Computed values

compound & space group & theory & volume [Å³ per atom] \\
\hline
Lu2Si2Se7 & C2/m & r²SCAN & 28 \\